According to r2SCAN+rVV10, BeHg4S5 [I-4] has a shear modulus of 20 GPa and a Young's modulus of 54 GPa.
At the r2SCAN+rVV10 level, BrO4Pr3 [Cmcm] shows a shear modulus of 31 GPa and a Young's modulus of 85 GPa.
According to r2SCAN, AlCuHg2S4 [I-4] has a shear modulus of 24 GPa and a Young's modulus of 64 GPa.
According to r2SCAN+rVV10, S5SeZr2 [Pm] has a shear modulus of 25 GPa and a Young's modulus of 62 GPa.
At the r2SCAN+rVV10 level, B2Bi2CaO7 [P6_3/m] shows a shear modulus of 45 GPa and a Young's modulus of 115 GPa.
According to r2SCAN, K5Na3Nb3O24Ta5 [P1] has a shear modulus of 66 GPa and a Young's modulus of 174 GPa.
According to r2SCAN+rVV10, GaLaTe2 [P2_1/m] has a shear modulus of 33 GPa and a Young's modulus of 81 GPa.
According to r2SCAN+rVV10, TlSn2Te3 [Immm] has a shear modulus of 16 GPa and a Young's modulus of 42 GPa.
According to r2SCAN, Ti3Cu2 [P4/nmm] has a shear modulus of 57 GPa and a Young's modulus of 151 GPa.
At the r2SCAN level, AsNd5Se4 [Immm] shows a shear modulus of 38 GPa and a Young's modulus of 97 GPa.
In experiments on HfC (Fm-3m), the shear modulus is 195 GPa (B1 NaCl, 298 K) and the Young's modulus is 424 GPa (rock salt). According to r2SCAN+rVV10, rock salt hafnium monocarbide [Fm-3m] has a shear modulus of 198 GPa and a Young's modulus of 470 GPa.
At the r2SCAN level, MgTe3Zn2 [Imm2] shows a shear modulus of 20 GPa and a Young's modulus of 52 GPa.
According to r2SCAN+rVV10, CaO6SnTi2 [Amm2] has a shear modulus of 54 GPa and a Young's modulus of 137 GPa.
According to r2SCAN, CaNa2O12P4 [P4/nbm] has a shear modulus of 44 GPa and a Young's modulus of 108 GPa.
According to r2SCAN, BaO12P2W2 [P2_1/c] has a shear modulus of 42 GPa and a Young's modulus of 104 GPa.
At the r2SCAN level, B4Co3Fe [Pm] shows a shear modulus of 157 GPa and a Young's modulus of 400 GPa.